Compound	Space group	Method	Magnetisation [T]	Spin polarisation at Fermi level [%]
W2Fe3Co	P63/mmc	r2SCAN meta-GGA	1.44	-28
Co2Ga	Pnma	r2SCAN meta-GGA	0.99	-2
NpAg2LiSe4	P2/m, no. 10	r2SCAN meta-GGA	0.15	23
RhLa3	Pnma, no. 62	r2SCAN meta-GGA	0.056	6